- Mn2AlSi (P4/mmm), As substituting for Si, 1 in 8: DFT (r2SCAN) (remark: doubtful: it includes the strain energy of another functional's geometry) energy of substitution 1.3 eV
- HfWSi2C4 (P3m1), Al substituting for Si (site 1 of 2), 1 in 8: PET-MAD-S 1.6 (machine-learned potential) energy of substitution 0.4 eV
- CuFeCoGe2 (P2/c), Li substituting for Cu, 1 in 6: hybrid DFT (HSE06) energy of substitution -0.5 eV
- ZrPd2Sb (P63/mmc), As substituting for Sb, 1 in 8: DFT (LDA) (remark: doubtful: it includes the strain energy of another functional's geometry) energy of substitution 0.2 eV
- V2WFe (Fm-3m), Mn substituting for V, 1 in 16: DFT-PBEsol energy of substitution 0.7 eV
- Ca4MgGa3 (P4/mmm), Al substituting for Ga (site 1 of 3), 1 in 12: DFT-PBEsol energy of substitution 0.5 eV
- RbZn₂BO₃Br₂ (R32), selenium replacing bromine, 1 in 8: MACE-MPA-0 (machine-learned potential) energy of substitution 2.4 eV
- Ru₃CoNi₂Al₆ (Amm2), palladium replacing ruthenium (next to 8 Al, 2 Co, 1 Ni and 3 Ru), 1 in 6: vdW-DF3-opt2 (remark: doubtful: it includes the strain energy of another functional's geometry) energy of substitution -0.5 eV
- ferroelectric lithium niobate (R3c), platinum replacing niobium, 1 in 8: GAM energy of substitution 8.9 eV
- Cu2CdSiS4 (Pmn21), Rh substituting for Cu, 1 in 8: SevenNet-0 (machine-learned potential) energy of substitution 0.6 eV
- Pt₂Ge (P31m), lead replacing platinum (11-fold site), 1 in 18: optB88-vdW (remark: doubtful: it includes the strain energy of another functional's geometry) energy of substitution 1.3 eV
- GaAl₃P₂Sb₂ (Cm), germanium replacing antimony (site 2 of 2), 1 in 12: r2SCAN+rVV10+SOC energy of substitution 0.7 eV